First-principles data

crystal & space group & theory & remark & energy of mixing from EuTiO3 and BaTiO3 in the I4/mcm structure [meV/atom] \\
\hline
Ti2EuBaO6 & I-42m & MACE-MPA-0 (machine-learned potential) & doubtful: the cell and its end members may not have kept one structure & 13.71 \\